DFT results

BH2OC(CF3)(CHC(CF3)(O)) on Rh(111) by rev-vdW-DF2 (remark: a bond is so stretched that an adsorbate may be little more than its pieces; some starts fell apart, so it may be short-lived) → zero-point energy change on adsorption -0.22 eV, net Bader charge on the adsorbate -0.73 e, work function change on adsorption (one adsorbate per 1.57 nm²) 0.23 eV, highest harmonic wavenumber of the adsorbate 3003 cm-1
CH3CH2CH2CH3/γ-TiAl(110) (Al-terminated) by rev-vdW-DF2 → zero-point energy change on adsorption 0 eV, net Bader charge on the adsorbate -0.08 e, work function change on adsorption (one adsorbate per 1.37 nm²) -0.12 eV, highest harmonic wavenumber of the adsorbate 2995 cm-1
Ru(acac)2(CO)2 adsorbed on Al-terminated RuAl(100), acac: acetylacetonate by rev-vdW-DF2 → zero-point energy change on adsorption -0.06 eV, net Bader charge on the adsorbate -3.47 e, work function change on adsorption (one adsorbate per 1.61 nm²) 0.40 eV, highest harmonic wavenumber of the adsorbate 3080 cm-1
CoH(PF3)4 adsorbed on the Co/Si-terminated CoSi(100) surface by rev-vdW-DF2 → zero-point energy change on adsorption -0.07 eV, net Bader charge on the adsorbate -0.30 e, work function change on adsorption (one adsorbate per 1.56 nm²) 0.07 eV, highest harmonic wavenumber of the adsorbate 1097 cm-1
CH3OH on the Ni/Si-terminated NiSi(010) surface (b < a < c setting) by rev-vdW-DF2 → zero-point energy change on adsorption 0.02 eV, net Bader charge on the adsorbate -0.15 e, work function change on adsorption (one adsorbate per 1.16 nm²) -0.76 eV, highest harmonic wavenumber of the adsorbate 3074 cm-1
H2O* on ScSi(010) (Sc/Si termination, cell with c < a < b) by rev-vdW-DF2 → zero-point energy change on adsorption 0.06 eV, net Bader charge on the adsorbate -0.09 e, work function change on adsorption (one adsorbate per 1.16 nm²) -0.08 eV, highest harmonic wavenumber of the adsorbate 3532 cm-1
adsorbed HCN on Ir(111) by rev-vdW-DF2 → zero-point energy change on adsorption 0.06 eV, net Bader charge on the adsorbate -0.51 e, work function change on adsorption (one adsorbate per 1.03 nm²) -0.22 eV, highest harmonic wavenumber of the adsorbate 3006 cm-1
adsorbed AlCl on Mo(321) by rev-vdW-DF2 → zero-point energy change on adsorption 0.04 eV, net Bader charge on the adsorbate 0.06 e, work function change on adsorption (one adsorbate per 1.11 nm²) -0.06 eV, highest harmonic wavenumber of the adsorbate 324 cm-1